{"compound": "K on framework B in siliceous CHA zeolite with 0 Ge", "method": "r2SCAN-D4", "binding of CO2 [kJ/mol]": 45.6, "density [g/cm³]": 1.63, "largest sphere that passes [Å]": 3.2}
{"compound": "Cd(aminopyrazine)2SiF6 at −2% strain", "method": "r2SCAN-D4", "binding of CO2 [kJ/mol]": 46.0, "binding of C2H2 [kJ/mol]": 53.9, "binding of Xe [kJ/mol]": 30.3}
{"compound": "pyrazine-bridged coordination polymer [Cd(GeF6)(C4H4N2)2]", "method": "r2SCAN-D4", "binding of CO2 [kJ/mol]": 46.8, "binding of C2H2 [kJ/mol]": 48.8}
{"compound": "SnF6-pillared Ni(pyrazine)2 framework at a strain of +0.5%", "method": "r2SCAN-D4", "binding of CO2 [kJ/mol]": 65.2, "binding of C2H2 [kJ/mol]": 59.6, "binding of Xe [kJ/mol]": 31.6}